DFT results

monoclinic Pt2VTa (C2/m) / SevenNet-0 (machine-learned potential) / volume: 16 Å³ per atom
Ba2PbF6 (Immm), (001) surface, 12.8 Å film / r²SCAN+rVV10 / surface energy: 0.6 J/m²
monoclinic AlZn5Cu6 (C2/m), Mn incorporated on the Cu sublattice (next to 1 Al and 7 Zn), 1 out of 18 / r²SCAN+rVV10 / density of states within about 0.4 eV of the Fermi level: 0.227 states/eV per atom / spin polarisation near the Fermi level: -3.76 % / net spin moment of the cell: 4.025 μB / largest spin moment on one atom: 3.879 μB
chalcopyrite zinc silicon diarsenide (I-42d), B incorporated on the Si sublattice, 1 out of 8 / DFT-PBEsol / reflectance at 589 nm: 41.14 % / refractive index at 589 nm: 4.509 / extinction coefficient at 589 nm: 0.540 / refractive index at 193 nm: 1.271 / extinction coefficient at 193 nm: 2.575
rhombohedral TlKI2 (R-3m), (11-20) slab, 4.9 Å thick film / DFT-PBEsol / surface energy: 0.1 J/m²
monoclinic RuCs4O4 (C2/m), (010) slab, 13.2 Å thick film / DFT-HSE06 / ionization potential: 3.7 eV
hexagonal SnAlTi4C2 (P-6m2), (11-20) slab, 7.7 Å thick film / DFT-r2SCAN / surface energy: 2.3 J/m²
SrAuCuSi2 (I-4m2) / DFT-PBEsol (remark: without LO-TO splitting) / top optical phonon: 366 cm⁻¹
MgAg8Sn2 (C2/m), (110) surface, 11.8 Å film / DFT-r2SCAN / surface energy: 0.9 J/m²
trigonal CoAl (cobalt monoaluminide) (P3m1), (11-20) slab, 4.0 Å thick film / DFT-PBEsol / work function: 4.2 eV
monoclinic GaIn3PAs3 (Cm), (010) slab, 10.5 Å thick film / DFT-HSE06 / electron affinity: 3.9 eV
tetragonal Ga2Nb2Ti (P4/mbm), (100) slab, 13.6 Å thick film / DFT-r2SCAN / surface energy: 2.6 J/m²
SrAgCu2Sb2 (P-3m1), (10-10) surface, 15.2 Å film / HISS / density of states within about 0.2 eV of the Fermi level: 0.342 states/eV per atom
orthorhombic AuKRbBr4 (Pmmm) / DFT-PBEsol / bulk modulus: 12 GPa
tetragonal In4AuPd (P4/mmm) / PET-OMat-S (machine-learned potential) / energy of formation: -0.3 eV per atom
monoclinic Fe2YLaCGe2 (Cm) / HSEsol / density of states within about 0.2 eV of the Fermi level: 0.324 states/eV per atom
monoclinic CdMgSSe (Cm), Na incorporated on the Mg sublattice (next to 1 S and 3 Se), 1 out of 8 / DFT-r2SCAN (remark: doubtful: the moment doesn't fit the electron count, so bands are partly filled on this k-mesh) / net spin moment of the cell: 0.782 μB / largest spin moment on one atom: 0.211 μB
cubic Pd7Mn (Fm-3m), neutral missing Mn atom, 32-atom supercell, Pd-rich conditions / PET-OMat-S (machine-learned potential) (remark: not the ground state) / defect formation energy: 0.9 eV
monoclinic Sr2Sb2O2Te3 (C2/m) / MACE-MPA-0+D3(BJ) (machine-learned potential) / elastic Debye temperature: 216.6 K
tetragonal PtK2I4 (P4/mmm) / DFT (LDA) (remark: doubtful: it includes the strain energy of another functional's geometry) / energy of formation: -1.2 eV per atom
rhombohedral Al4Cu (R-3m), (11-20) slab, 11.2 Å thick film / PET-OMAD-S (machine-learned potential) / surface energy: 1.1 J/m²
tetragonal Rh5Ta4Mg (P4/mmm), (101) slab, 11.4 Å thick film / MS-PBEl / work function: 4.0 eV
hexagonal Ru2B3 (P6_3/mmc) / HISS+SOC / density of states within about 0.4 eV of the Fermi level: 0.142 states/eV per atom
La2W3O12 (C2/c), Cu substituting for W (4-fold site), 1 in 6 / DFT-PBEsol / theoretical gap between filled and empty levels: 0.639 eV